According to hybrid DFT (HSE06), a (101̄0)-oriented hexagonal CuMg₅ surface (P6̄2m, no. 189) (13.8 Å thick film) has a theoretical band gap E_g of 0.00 eV.
At the MGGAC level, the (100) surface of ZrIrPtZn (I-4m2) (6.1 Å film) shows a workfunction of 4.36 eV.
According to r²SCAN+rVV10, a (001)-oriented monoclinic Pd₂Pt₃Fe₄ surface (C2/m, no. 12) (15.3 Å thick film) has a specific surface energy of 2.46 J/m2.
At the MACE-MPA-0+D3(BJ) (machine-learned potential) level, a Pb-for-In substitution (site 1 of 2) in trigonal Ga₂In₂SeTe₃ (P3m1, no. 156) (1 of 8 replaced) shows a substitution energy of 0.56 eV.
At the PET-MAD-S 1.6 (machine-learned potential) level, tetragonal Bi₄Pd₈Ag₃Y (I4/mmm, no. 139) (remark: doubtful: it relaxed to a cell whose proportions differ from the given one's by over 8%) shows a formation energy per atom of -0.25 eV/atom.
According to hybrid DFT (HSE06), monoclinic Ga₅In₃P₄As₄ (Cm, no. 8) has a cell volume per atom of 23.6 Å^3/atom.
According to TASK, a (101)-oriented tetragonal La₄Ba surface (I4/mmm, no. 139) (7.3 Å thick film) has a workfunction of 2.14 eV.
At the hybrid DFT (HSE06) level, a (101)-oriented tetragonal PtW₄Ta₅ surface (P4/mmm, no. 123) (12.7 Å thick film) shows a workfunction of 3.89 eV.
At the DFT (PBEsol) level, a Fe-for-Ga substitution (site 1 of 4) in monoclinic Ga₄In₂As₅Sb (Pm, no. 6) (1 of 8 replaced) shows a substitution energy of 1.71 eV.
According to DFT (LDA), a neutral Sb vacancy defect in orthorhombic MnAg₂SbSe₄ (Pmn2₁, no. 31) (calculated in a cell of 32 atoms) has a N(E) within ~0.4 eV of E_F of 0.440 states/eV per atom, a spin polarization near the Fermi level of 51.75 %, a total magnetic moment per cell of 15.26 μB and a largest atomic spin magnetic moment of 4.324 μB.
According to optB88-vdW, a (110)-oriented tetragonal CuRbC₂ surface (P4/mmm, no. 123) (9.5 Å thick film) (remark: doubtful: it includes the strain energy of another functional's geometry) has a specific surface energy of 0.27 J/m2.
According to hybrid DFT (HSE06), a (100)-oriented tetragonal ZnSrSb₂ surface (I4/mmm, no. 139) (4.4 Å thick film) has a theoretical band gap E_g of 0.84 eV.
At the hybrid DFT (HSE06) level, a (100)-oriented tetragonal AlAg₂ surface (P4/nmm, no. 129) (7.1 Å thick film) shows a workfunction of 3.91 eV.
At the optB88-vdW level, tetragonal Bi₃Y₄La₄Sb (I4mm, no. 107) shows a N(E) within ~0.4 eV of E_F of 1.040 states/eV per atom.
According to DFT (r2SCAN), a neutral vanadium vacancy defect in orthorhombic PtFeRuV (Pmmm, no. 47) (calculated in a cell of 32 atoms) (remark: doubtful) has an average displacement of first-nearest-neighbor atoms away from the defect site of -0.025 Å and a largest displacement magnitude among host-lattice atoms of 0.124 Å.
According to DFT (PBEsol), monoclinic Co₄W₃VGe₄ (Pm, no. 6) has a formation energy per atom of -0.16 eV/atom.
According to hybrid DFT (HSE06), a Zr-for-La substitution in orthorhombic HfLa₂O₅ (Cmcm, no. 63) (1 of 8 replaced) has a substitution energy of 1.74 eV.
According to DFT (PBEsol), monoclinic HgMg₂Se₃ (Cc, no. 9) has a formation energy per atom of -0.87 eV/atom.
At the rMS-RPBEl level, a (100)-oriented tetragonal AuPd₂Y₂ surface (P4/mbm, no. 127) (14.8 Å thick film) shows a N(E) within ~0.2 eV of E_F of 0.599 states/eV per atom.
According to DFT (PBEsol), a Cu-for-Zn substitution in tetragonal ZnMoNb₂ (P4/mmm, no. 123) (x_Cu = 25%) has a N(E) within ~0.4 eV of E_F of 0.595 states/eV per atom.
At the r²SCAN+D3(BJ)-ATM level, a (110)-oriented tetragonal ZnRuZr₂ surface (P4/mmm, no. 123) (4.6 Å thick film) shows a N(E) within ~0.2 eV of E_F of 1.019 states/eV per atom.
At the PET-OMat-S (machine-learned potential) level, hexagonal Sn₃AlCu₁₂ (P6̄m2, no. 187) shows an incompressibility of 109 GPa.
At the HISS level, a (100)-oriented slab of Pd₂PtCo₃ (slab thickness of about 11 Å, surface indexed in the ordered cell) shows a N(E) within ~0.2 eV of E_F of 0.316 states/eV per atom, a spin polarization near the Fermi level of -25.23 % and a largest atomic spin magnetic moment of 2.496 μB.
According to DFT (LDA), a Si-for-In substitution (site 1 of 5) in monoclinic GaIn₅P₅As (Cm, no. 8) (1 of 15 replaced) has a theoretical max. energy gap near E_F of 0.427 eV and a theoretical HOMO-LUMO gap of 0.000 eV.
At the vdW-DF-cx level, a neutral S-on-Mo antisite (next to 5 S and 1 Se) in TiMo3S7Se (Pm) (24-atom cell) shows a N(E) within ~0.4 eV of E_F of 0.431 states/eV per atom.
According to DFT (r2SCAN), monoclinic TaRbSBr₄ (C2, no. 5) has a theoretical max. energy gap near E_F of 2.296 eV and a theoretical HOMO-LUMO gap of 2.296 eV.
At the DFT (r2SCAN) level, a C-for-O substitution in monoclinic In₂Y₄O (P2₁/m, no. 11) (1 of 4 replaced) shows a cell length a of 6.357 Å, a b-axis lattice constant of 6.881 Å, a unit-cell parameter c of 9.122 Å, an avg. dopant–NN distance (4 neighbors) of 2.235 Å and a relative change in volume per atom of 0.770 %.
According to vdW-DF-C09, a 2D sheet of monoclinic Pt₂HfS₃Se₃ (Cm, no. 8) (1-layer-thick film) (remark: doubtful) has an electron affinity (EA) of 4.98 eV.
According to OFR2, BaCa2Mg9 (R-3m) (remark: doubtful: it includes the strain energy of another functional's geometry) has a formation energy per atom of -0.10 eV/atom.
At the r²SCAN+D3(BJ) level, tetragonal BeMgSe₂ (I4̄2d, no. 122) (remark: doubtful: it includes the strain energy of another functional's geometry) shows a formation energy per atom of -1.16 eV/atom.
At the MACE-MPA-0 (machine-learned potential) level, Nb3Co2RuSi3 (Amm2) shows a polycrystalline shear modulus in the Voigt-Reuss-Hill approximation of 97.21 GPa, a Hill-averaged Young's modulus of 252.9 GPa, a maximum zone-centre vibrational frequency of the computational cell of 400.4 cm^-1, a mixing enthalpy with respect to P6̄2m NbRuSi and P6̄2m NbCoSi of 1.165 meV per atom, a Poisson's ratio (Hill) of 0.301 and a polycrystalline P-wave velocity of 6.640 km s⁻¹.
At the DFT (PBEsol) level, a N-for-O substitution in tetragonal NiTeO (P4/nmm, no. 129) (x_N = 25%) shows a N(E) within ~0.4 eV of E_F of 0.670 states/eV per atom.